compound, case, theory, remark, result
"free-standing HfO2 slab (parent phase: polar orthorhombic Pca21, orientation: (010), cation layers: 6)", "polar axis along c, 1 NH3 adsorbed on each surface per 26 Å² cell", r²SCAN+rVV10, not checked against measurements, average bond length in cation layer 1 from the surface (averaged over both surfaces) 2.104 angstrom; average bond length in cation layer 2 from the surface (averaged over both surfaces) 2.131 angstrom; average bond length in cation layer 3 from the surface (averaged over both surfaces) 2.135 angstrom
free-standing (001) slab of monoclinic (P21/c) Hf0.5Zr0.5O2 with 6 cation layers, "ordered in alternate Hf and Zr planes, both in-plane lattice constants strained by -3%, zero adsorbate coverage", r²SCAN+rVV10, not checked against measurements, average bond length d_avg in cation layer 1 counted from the side where the vacuum level is higher 2.038 angstrom; average bond length d_avg in cation layer 2 counted from the side where the vacuum level is higher 2.095 angstrom; average bond length d_avg in cation layer 3 counted from the side where the vacuum level is higher 2.102 angstrom; average bond length d_avg in cation layer 4 counted from the side where the vacuum level is higher 2.102 angstrom; average bond length d_avg in cation layer 5 counted from the side where the vacuum level is higher 2.093 angstrom; average bond length d_avg in cation layer 6 counted from the side where the vacuum level is higher 2.039 angstrom
"free-standing ZrO2 slab (parent phase: polar orthorhombic Pca21, orientation: (001), cation layers: 6)", "polar direction c, 27 Å² surface cell with 1 H⁺ attached to the negative face and 1 NH2⁻ to the positive face", r²SCAN+rVV10, not checked against measurements, average bond distance in metal layer 1 counting from the positively polarised surface 2.094 angstrom; average bond distance in metal layer 2 counting from the positively polarised surface 2.154 angstrom; average bond distance in metal layer 3 counting from the positively polarised surface 2.149 angstrom; average bond distance in metal layer 4 counting from the positively polarised surface 2.150 angstrom; average bond distance in metal layer 5 counting from the positively polarised surface 2.148 angstrom; average bond distance in metal layer 6 counting from the positively polarised surface 2.110 angstrom